- C15 YFe2 in Fd-3m: PBE spin moment of Y 0.33 μB, spin moment of Fe 1.95 μB [lab value: ordered moment 1.77 μB (cubic, for Fe, from net magnetization and neutron Y moment)]